Compound, Case, Method, Remark, "E_seg at the most favorable segregation site, relative to a substitutional site in bulk Cu (negative if bound) [eV]"
Re at the Σ11 (113)[1-10] symmetric tilt grain boundary in fcc Cu, one solute atom per 0.85 nm², DFT (PBEsol), the same calculation in r2SCAN missed its lab check, -0.11